| Formula | Space group | Functional | Electronic DOS at the Fermi energy [per eV per atom] |
|---|---|---|---|
| Ag₈ZnAl₄ | No. 12 | r²SCAN | 0.26 |
| MgPd₆Pt | No. 225 | r²SCAN | 1.35 |
| RhPt₂Al₄ | No. 166 | r²SCAN | 0.12 |
| Ti₅Ge₄ | No. 62 | r²SCAN | 0.52 |
| RhPt | I41/amd | r²SCAN | 1.57 |
| V₉GaGeSi | No. 25 | r²SCAN | 1.13 |
| BaAu₃In | No. 63 | r²SCAN | 0.35 |
| AsTe3 | R-3m | r2SCAN+rVV10 | 0.52 |
| BaRh2Zn | Pmmn | r²SCAN | 0.83 |
| ScPd₆Ga | No. 65 | r²SCAN | 0.46 |
| Ti₂MoRu | No. 123 | r²SCAN | 0.89 |
| ZrTi₇N₈ | No. 225 | r²SCAN | 0.43 |
| VAl₂ | No. 141 | r²SCAN | 0.45 |
| AgTeSe | No. 160 | r2SCAN+rVV10 | 0.45 |
| Ti₃Rh₂Pd₃ | No. 189 | r²SCAN | 0.87 |
| Hf₆NiRh₅ | No. 71 | r²SCAN | 0.63 |
| EuFe2As2 | I4/mmm | r²SCAN | 0.23 |
| Zr6ZnGa2 | P-62m | r²SCAN | 1.07 |
| ScPdAuIn | No. 216 | r²SCAN | 0.48 |
| TaRhPd₂ | No. 123 | r²SCAN | 0.14 |
| V₁₂GaGe₃ | No. 47 | r²SCAN | 1.20 |
| Sc₄MgPt₅ | No. 123 | r²SCAN | 0.46 |
| Ni₃Pt₁₂Zn | No. 123 | r²SCAN | 1.18 |
| ErPtAs | P63/mmc | r²SCAN | 0.21 |